Simulation summary

At the r²SCAN level, tungsten carbide (WC) in P-6m2, #187 (structure type WC, equal biaxial tensile strain parallel to (11-20), stress-free along the normal) (remark: past the first instability in r2SCAN) shows a normal stress σ along the in-plane [0001] direction at the highest point of the stress-strain curve (σ > 0 in tension) of 80.0 GPa, a normal stress along the in-plane direction transverse to [0001] at the highest stress (tensile positive, compressive negative) of 58.0 GPa, a smallest tungsten–carbon separation at maximum stress between atoms that were neighbours at zero strain of 2.29 Å and a maximum W–C bond length at peak stress (bonds as defined in the unstrained crystal) of 2.61 Å.
At the r²SCAN level, tantalum trialuminide (TaAl<sub>3</sub>) in I4/mmm, #139 (D0_22 structure, biaxial tension in (110) with ε₁₁ = ε₂₂, σ₃₃ = 0 along the plane normal) (remark: past the first instability in r2SCAN) shows a normal stress σ along the in-plane [001] direction at the highest point of the stress-strain curve (σ > 0 in tension) of 26.6 GPa, a normal stress along the in-plane direction transverse to [001] at the highest stress (tensile positive, compressive negative) of 25.3 GPa, a smallest tantalum–aluminum separation at maximum stress between atoms that were neighbours at zero strain of 2.62 Å, a maximum Ta–Al bond length at peak stress (bonds as defined in the unstrained crystal) of 3.25 Å, a d<sub>min</sub>(Al–Al) at peak stress (neighbor pairs of the unstrained lattice) of 2.62 Å and a longest Al–Al bond length at peak stress (bonds as defined in the unstrained crystal) of 3.25 Å.
At the r²SCAN level, silicon carbide (SiC) in F-43m, #216 ((100) biaxial tension, equal in-plane strains, zero out-of-plane normal stress) shows a normal stress σ along the in-plane [010] direction at the highest point of the stress-strain curve (σ > 0 in tension) of 55.2 GPa, a normal stress along the in-plane direction transverse to [010] at the highest stress (tensile positive, compressive negative) of 55.2 GPa, a smallest silicon–carbon separation at maximum stress between atoms that were neighbours at zero strain of 2.15 Å and a maximum Si–C bond length at peak stress (bonds as defined in the unstrained crystal) of 2.15 Å.